Computed values

CdO in Fm-3m was studied in PBEsol, where its average DOS within approximately ±0.2 eV of the Fermi level equals 0.242 states/eV per atom and its mean carrier speed at the Fermi energy equals 2.339 10⁵ m/s.